Simulation summary

According to r2SCAN ΔSCF, the nearest metal to an H on metal at an O vacancy holding one H (charge -1; with two electrons trapped on metals) in amorphous ternary oxide containing indium and zinc in a mole ratio of 5 to 1 (remark: not checked against measurements; a learned potential made the glass; without the cell's charged background, about 0.2 eV higher per unit of positive charge; most sites may ionize in a larger cell; some sites aren't minima in HSE06; most sites are probably less stable than at charge +1) has an average In 3d chemical shift at 11 indium sites from the mean indium binding energy in the defect-free film of -0.05 eV, a lowest In 3d chemical shift from the mean indium binding energy in the defect-free film (11 sites where the atom is indium) of -0.62 eV, an In 3d chemical shift with respect to the average In 3d binding energy in the defect-free film, highest of 11 sites where that atom is indium of 0.41 eV, an In 3d core-level binding energy shift relative to the In average in the defect-free film, averaged over the 7 sites bonded to 4 O and 1 H of 0.05 eV and an In 3d core-level binding energy shift relative to the In average in the defect-free film, averaged over the 3 sites bonded to 5 O and 1 H of -0.27 eV.